DFT results

We ran DFT (r2SCAN) on PbGe2 (Imm2) and found that its ρ_calc is 6.815 g/cc, its average distance from each atom to its closest neighbor is 2.562 Å, its cell parameter a is 4.303 Å, its lattice parameter b is 12.96 Å, its c is 6.158 Å and its mean bond length between the Pb site and its 4 nearest neighbours is 2.728 Å.
We ran DFT (LDA) on InCoF6 (R-3) and found that its density of electronic states g(E) within roughly 0.2 eV on either side of the Fermi level is 0.951 states/eV per atom, its electron spin polarization in an energy window around EF is -99.70 % and its highest spin magnetic moment among all atomic sites is 3.083 Bohr magnetons.